Calculations on As_Se in LiHSe in Cc, no. 9 (substitution level 1/24) with PBEsol+D3 yield a calculated electronic gap between occupied and empty levels of 0.921 eV. Calculations on Mn_Ir in IrCo2Al3 in P4/mmm, no. 123 (substitution level 1/4) with rVV10 yield an electronic DOS in a window of about ±0.4 eV centered on the Fermi energy of 0.456 states/eV per atom, a degree of spin polarisation around EF of -28.12 %, a net magnetic moment of the simulation cell (spin only) of 0.578 μB and a max. atomic spin moment ms of 1.456 μB. With SevenNet-0 (machine-learned potential), we obtain for CaCu2Zn2 in I4/mmm, no. 139 (remark: without LO-TO splitting) a highest Γ-point phonon frequency of 198 cm^-1. With SevenNet-0 (machine-learned potential), we obtain for Hf6Co4Si3Ge3 in Amm2, no. 38 a formation energy per atom of -0.78 eV per atom. With BEEF-vdW, we obtain for N_i[0] in Sr2MgZn4Si3 in P-4m2, no. 115 (cell size N_atoms = 30) an electronic DOS in a window of about ±0.4 eV centered on the Fermi energy of 0.267 states/eV per atom. Calculations on Rh2P2SeS in P2_1, no. 4 with DFT (LDA) (remark: doubtful: it includes the strain energy of another functional's geometry) yield an energy of mixing ΔE_mix (reference states: RhPSe and RhPS, both in space group P213) of 14.89 meV/atom. With r2SCAN+D3(BJ), we obtain for F substituting for O in LaTiO3 in R-3c (1 in 18) an energy of substitution of 1.33 eV. Calculations on Hg_Zn (site 2 of 2) in monoclinic ZnP2 (substitution level 1/16) with DFT-HSE06 (remark: doubtful: the cell isn't fully relaxed) yield an energy of substitution of 0.90 eV. With DFT (LDA), we obtain for Cr_Mn in MnPtSe4 in C2/m, no. 12 (substitution level 1/6) (remark: not the ground state; doubtful: it includes the strain energy of another functional's geometry) an energy of substitution of -0.17 eV. Calculations on Zn_Bi[0] in Ti6ZnBi in Pm-3, no. 200 (cell size N_atoms = 32) with DFT-HSE06 yield an electronic DOS in a window of about ±0.4 eV centered on the Fermi energy of 0.966 states/eV per atom. Calculations on ordered Si0.5Sn0.5 (001) in P4_322, no. 95 (H-passivated thin film, t = 7.4 Å) with vdW-DF-cx yield an electron affinity (EA) of 3.60 eV. Calculations on LaFeAl4 (001) in Pmma, no. 51 (t_film = 6.9 Å) with DFT-PBEsol yield a surface energy of 1.28 J m⁻². With PBEsol+DMFT, we obtain for V_Br[0] (site 1 of 3) in Rb3Mn2Br7 in I4/mmm, no. 139 (cell size N_atoms = 24) (remark: not the ground state) a maximum dynamically screened moment of a d shell in the paramagnetic state of 4.869 μB and a highest instantaneous on-site magnetic moment of the d electrons of 4.883 μB. Calculations on V_P[0] (site 2 of 3) in In5Ga2P3Sb4 in Cm, no. 8 (42-atom supercell, elemental reference states) with DFT (LDA) (remark: doubtful: it includes the strain energy of another functional's geometry) yield a defect formation energy of 1.96 eV. With DFT (LDA), we obtain for Si_Al in AlB2 in P6/mmm, no. 191 (substitution level 1/8) (remark: doubtful: it includes the strain energy of another functional's geometry) an energy of substitution of 1.84 eV. With DFT-r2SCAN, we obtain for V_H[0] (site 2 of 2) in Li3RhH4 in Cmcm, no. 63 (48-atom supercell, elemental reference states) a defect formation energy of 1.49 eV.